{"formula": "RbCrO3Cl", "sg": "P21/c", "xc": "r2SCAN shifted to the HSE06 gap", "direct absorption onset at α = 1 μm⁻¹ [eV]": 4.40, "calculated offset of the absorption onset above the band gap [eV]": 0.01, "direct absorption onset at α = 10 μm⁻¹ [eV]": 4.48, "α_direct at λ = 589 nm [per μm]": 0.00, "ideal solar conversion efficiency of a 0.5 micron thick PV cell without phonon-assisted absorption [%]": 0.0}
{"formula": "Ba2GeO4", "sg": "Pnma", "xc": "r2SCAN shifted to the HSE06 gap", "direct absorption onset at α = 1 μm⁻¹ [eV]": 5.09, "calculated offset of the absorption onset above the band gap [eV]": 0.54, "direct absorption onset at α = 10 μm⁻¹ [eV]": 5.77, "α_direct at λ = 589 nm [per μm]": 0.00, "ideal solar conversion efficiency of a 0.5 micron thick PV cell without phonon-assisted absorption [%]": 0.0}
{"formula": "Ca(N2H4)2(BH4)2", "sg": "C2/m", "xc": "r2SCAN+rVV10 shifted to the HSE06 gap", "direct absorption onset at α = 1 μm⁻¹ [eV]": 7.35, "calculated offset of the absorption onset above the band gap [eV]": 0.11, "direct absorption onset at α = 10 μm⁻¹ [eV]": 7.57, "α_direct at λ = 589 nm [per μm]": 0.00, "ideal solar conversion efficiency of a 0.5 micron thick PV cell without phonon-assisted absorption [%]": 0.0}
{"formula": "CaCdFeF6", "sg": "P42nm", "xc": "r2SCAN+U shifted to the HSE06 gap", "direct absorption onset at α = 1 μm⁻¹ [eV]": 5.64, "calculated offset of the absorption onset above the band gap [eV]": 2.97, "direct absorption onset at α = 10 μm⁻¹ [eV]": 7.26, "α_direct at λ = 589 nm [per μm]": 0.00, "ideal solar conversion efficiency of a 0.5 micron thick PV cell without phonon-assisted absorption [%]": 0.4}